Simulation summary

crystal, system, functional, remark, O 1s BE shift (initial state only) vs. mean O BE of the defect-free film [eV], initial-state chemical shift of the O 1s XPS binding energy from the same atom's defect-free value [eV]
amorphous InGaZnO4 with a low mass density of 5.53 g cm⁻³, "O atom (bonded to 2 In and 2 Zn; 3.23 Å from the defect) at an O vacancy (charge 0; the missing O was bonded to 1 In and 2 Ga; nearest metals Ga at 1.6 Å, In at 1.7 Å, Ga at 2.5 Å, Zn at 3.0 Å and Ga at 3.5 Å)", DFT-r2SCAN, not checked against measurements; a learned potential made the glass; with the core hole its sign may differ, -0.29, 0.17